Calculated properties

[PBEsol] SmNi2Sb2(100) (space group P4/nmm, no. 129), 4.4 Å film (remark: not the ground state): density of states within about 0.2 eV of the Fermi level = 2.304 states/eV per atom, spin polarisation near the Fermi level = 73.03 %, largest spin moment on one atom = 5.532 μB
[r2SCAN] Cr2Pd2C(10-11) (space group R-3m, no. 166), 7.2 Å film (remark: doubtful): density of states within about 0.2 eV of the Fermi level = 0.739 states/eV per atom, spin polarisation near the Fermi level = 15.61 %, largest spin moment on one atom = 2.565 μB
[LDA] Mg3LaY2Ir3 (space group Amm2, no. 38): density of states within about 0.2 eV of the Fermi level = 0.512 states/eV per atom
[LDA] InAlTe3 (space group R3m), sheet, 2 layers: density of states within about 0.2 eV of the Fermi level = 0.393 states/eV per atom
[r2SCAN] RhCuSe4(100) (space group P2/m, no. 10), 19.2 Å film: density of states within about 0.2 eV of the Fermi level = 0.460 states/eV per atom
[PBEsol] Co2NiAl3(11-20) (space group P3m1, no. 156), 4.0 Å film: density of states within about 0.2 eV of the Fermi level = 0.909 states/eV per atom, spin polarisation near the Fermi level = -36.72 %, largest spin moment on one atom = 1.699 μB
[r2SCAN] Zr6C2N, (101)-cut slab, about 10 Å thick ({301} on the underlying tetragonal axes): density of states within about 0.2 eV of the Fermi level = 0.673 states/eV per atom
[HSE06] ordered HfSb0.25As0.5P0.25(11-20) (space group P-6m2, no. 187), 5.6 Å film: density of states within about 0.2 eV of the Fermi level = 0.272 states/eV per atom
[rev-vdW-DF2] NbIr2Cu, (100)-cut slab, about 8 Å thick ({110} on the underlying tetragonal axes), with Pd for the outermost Cu (remark: doubtful): density of states within about 0.2 eV of the Fermi level = 0.760 states/eV per atom
[PBEsol] Mg2Rh3Si (space group Cmmm), (010) surface, 6.3 Å film: density of states within about 0.2 eV of the Fermi level = 0.464 states/eV per atom
[HISS] YCu2Si2, (100)-cut slab, about 8 Å thick, with Au for the outermost Cu: density of states within about 0.2 eV of the Fermi level = 0.311 states/eV per atom
[HISS] molybdenum(IV) oxide, (110)-cut slab, about 10 Å thick, with Se for the outermost O: density of states within about 0.2 eV of the Fermi level = 0.343 states/eV per atom
[r2SCAN+rVV10] 2H-niobium(IV) telluride, ultrathin sheet, 3 layers: density of states within about 0.2 eV of the Fermi level = 0.934 states/eV per atom
[LDA] Hf2Co2Au (space group P4/mbm), (100) surface, 3.5 Å film: density of states within about 0.2 eV of the Fermi level = 1.055 states/eV per atom, largest spin moment on one atom = 0.633 μB
[HSE06] Nb3Al2(100) (space group P4/mbm, no. 127), 10.4 Å film: density of states within about 0.2 eV of the Fermi level = 0.570 states/eV per atom
[HSE06] Cu8Se (space group I4/mmm, no. 139): density of states within about 0.2 eV of the Fermi level = 0.231 states/eV per atom
[N12] Mg5Pt3(101) (space group I4/mcm, no. 140), 9.4 Å film (remark: doubtful): density of states within about 0.2 eV of the Fermi level = 0.428 states/eV per atom
[r2SCAN+SOC] BaRhCu2(11-20) (space group R3m, no. 160), 6.4 Å film: density of states within about 0.2 eV of the Fermi level = 0.541 states/eV per atom
[v2-sregTM] Ti4C2AsP(11-20) (space group P-6m2, no. 187), 7.8 Å film: density of states within about 0.2 eV of the Fermi level = 0.411 states/eV per atom
[r2SCAN] Ta2NbWC2 (space group P3m1), (11-20) surface, 6.2 Å film: density of states within about 0.2 eV of the Fermi level = 0.696 states/eV per atom
[HSE06] CaIrB (space group C2/m), (100) surface, 3.5 Å film (remark: doubtful): density of states within about 0.2 eV of the Fermi level = 0.330 states/eV per atom
[LDA] ScTiNi (space group P-62m, no. 189): density of states within about 0.2 eV of the Fermi level = 0.764 states/eV per atom
[optPBE-vdW] La3Pd2NiSn3 (space group P-62m): density of states within about 0.2 eV of the Fermi level = 0.315 states/eV per atom
[r2SCAN] ordered Nb2W2.5Mo0.5(101) (space group P4/mmm, no. 123), 12.5 Å film: density of states within about 0.2 eV of the Fermi level = 0.771 states/eV per atom
[BEEF-vdW] Y2Mo2Ge2C, (100)-cut slab, about 9 Å thick (on the ordered crystal's own axes), with Cr for the outermost Mo: density of states within about 0.2 eV of the Fermi level = 0.672 states/eV per atom, spin polarisation near the Fermi level = 15.71 %, largest spin moment on one atom = 2.928 μB
[PBEsol] CsCo2S2 (space group I4/mmm): density of states within about 0.2 eV of the Fermi level = 0.778 states/eV per atom, spin polarisation near the Fermi level = 40.32 %, largest spin moment on one atom = 0.695 μB
[BEEF-vdW] BaAgSn (space group P4/nmm), (100) surface, 4.9 Å film (remark: doubtful): density of states within about 0.2 eV of the Fermi level = 0.609 states/eV per atom
[LDA] Mg2La3In4 (space group C2/m): density of states within about 0.2 eV of the Fermi level = 0.627 states/eV per atom
[vdW-DF2] TiNbGe(001) (space group I4/mmm, no. 139), 14.2 Å film: density of states within about 0.2 eV of the Fermi level = 0.845 states/eV per atom
[r2SCAN] BaPt2GeBi(010) (space group P21/m, no. 11), 4.7 Å film: density of states within about 0.2 eV of the Fermi level = 0.549 states/eV per atom
[r2SCAN+rVV10] Y5Ru4Ni(110) (space group P4/mmm, no. 123), 9.5 Å film (remark: doubtful): density of states within about 0.2 eV of the Fermi level = 0.879 states/eV per atom
[HISS] CaAg2Ga(10-10) (space group R-3m, no. 166), 3.9 Å film: density of states within about 0.2 eV of the Fermi level = 0.356 states/eV per atom